Calculated properties

EAM (force field) run on Cu2AlTi [P4/nmm] (remark: doubtful: it relaxed to a cell whose proportions differ from the given one's by over 8%) finished: lowest zone-center optical phonon frequency (negative if imaginary) = 64.60 cm-1
r2SCAN run on cobalt disilicide [I4/mcm] (remark: without LO-TO splitting) finished: top zone-centre optical mode = 438 cm-1
r2SCAN run on BiLaLi2S4 [P2/m] finished: enthalpy of formation = -1.49 eV/atom
HSEsol run on AlBaSiN3 [P2_1] finished: calculated minimum vertical band gap = 4.302 eV, directionally averaged hole effective mass (harmonic mean) = 0.901 m_0, arithmetic mean of the Voigt and Reuss shear moduli = 114.7 GPa, aggregate Young's modulus Y (VRH) = 281.8 GPa, VRH Poisson's ratio = 0.229, longitudinal wave velocity of the polycrystalline aggregate = 7.904 km s⁻¹